Computed values

| Compound | System | Functional | Remark | Result |
|---|---|---|---|---|
| Li on Ru's site in amorphous Ru46W28N26 | mean over sites | RPBE on r²SCAN geometries | not checked against measurements; a learned potential made the glass; only 2 sites gave a value | E$_{sub}$ with μ_Li and μ_Ru set to the bulk elements -0.17 eV |
| I_Si defect 4.6 Å beneath the Si/Ti-terminated (131) surface of C54 TiSi$_{2}$ | unit cell with a < b < c | BEEF-vdW on rescaled rev-vdW-DF2 geometries | the same calculation in rev-vdW-DF2 missed its lab check on pure metals | I_Si defect formation energy with chemical potentials fixed by gas-phase HI minus ½ H$_{2}$ for I and the elemental solid for Si 2.54 eV |
| H-doped Rh(110) (one substitutional H in the topmost layer) | H sitting off-center within the vacancy, E$_{f}$ of the vacancy included | r²SCAN+rVV10 on rescaled rev-vdW-DF2 geometries | the same calculation in rev-vdW-DF2 missed its lab check on pure metals | E$_{f}$(H_Rh) with μ_H = ½ E(H$_{2}$, g) and μ_Rh from bulk Rh 0.05 eV; segregation energy ΔE$_{seg}$ referenced to a like site 5.2 Å beneath the surface (negative values favour this site) -1.50 eV |
| Nb_Ni in a-Ni$_{60}$Nb$_{40}$ | mean value over the sites sampled | PBEsol on r²SCAN geometries | not checked against measurements; a learned potential made the glass; only 2 sites gave a value | E$_{sub}$ with μ_Nb and μ_Ni set to the bulk elements 1.10 eV |
| Pd on Ru's site in amorphous Ru50Zr50 | mean over sites | PBEsol on r²SCAN geometries | not checked against measurements; a learned potential made the glass | E$_{sub}$ with μ_Pd and μ_Ru set to the bulk elements -0.70 eV |
| Nb-doped stepped Mo(321) (one dopant atom on the Mo site 0.7 Å below the surface) | - | RPBE on rescaled rev-vdW-DF2 geometries | the same calculation in rev-vdW-DF2 missed its lab check on pure metals | Nb-for-Mo substitution energy vs. solid niobium and molybdenum -0.47 eV; segregation energy ΔE$_{seg}$ referenced to a like site 4.0 Å beneath the surface (negative values favour this site) -0.10 eV |
| P_Ta in a-Ru$_{50}$Ta$_{50}$ | mean value over the sites sampled | r2SCAN | not checked against measurements; a learned potential made the glass; only 2 sites gave a value | E$_{sub}$ with μ_P and μ_Ta set to the bulk elements -0.02 eV |
| S substituting for one Al atom at a depth of 2.9 Å in Al-terminated NiAl(100) | - | BEEF-vdW on rescaled rev-vdW-DF2 geometries | the same calculation in rev-vdW-DF2 missed its lab check on pure metals; the clean slab may be magnetic; run without spin, though it may be magnetic | substitution energy ΔE$_{sub}$ (S reservoir: H$_{2}$S gas minus H$_{2}$, Al reservoir: solid Al) 2.17 eV |
| single palladium atom in place of Co in the top plane of the ferromagnetic Co (0001) surface | - | RPBE on rescaled rev-vdW-DF2 geometries | the same calculation in rev-vdW-DF2 missed its lab check on pure metals | formation energy of substitutional Pd on the Co site, referenced to solid Pd and ferromagnetic solid Co -0.30 eV; segregation energy ΔE$_{seg}$ referenced to a like site 4.0 Å beneath the surface (negative values favour this site) -0.63 eV |
| indium replacing one tantalum atom 3.7 Å below the nitrogen-terminated (10-11) face of ε-phase TaN | - | BEEF-vdW on rescaled rev-vdW-DF2 geometries | the same calculation in rev-vdW-DF2 missed its lab check on pure metals; metastable, as a structure with a displaced host atom lies lower | substitutional impurity formation energy (μ_In set by gaseous InH$_{3}$ minus 3/2 H$_{2}$, μ_Ta by bulk solid Ta) 3.01 eV |
| Ag in place of one Ti atom 0.8 Å below the Si/Ti-terminated TiSi(210) surface | axes b < c < a | r²SCAN+rVV10 on rescaled rev-vdW-DF2 geometries | the same calculation in rev-vdW-DF2 missed its lab check on pure metals | Ag-for-Ti substitution energy vs. solid silver and titanium 2.29 eV; segregation energy ΔE$_{seg}$ referenced to a like site 5.1 Å beneath the surface (negative values favour this site) -1.26 eV |
| Ag_W in a-W$_{64}$B$_{20}$N$_{16}$ | mean value over the sites sampled | RPBE on r²SCAN geometries | not checked against measurements; a learned potential made the glass | E$_{sub}$ with μ_Ag and μ_W set to the bulk elements 2.11 eV |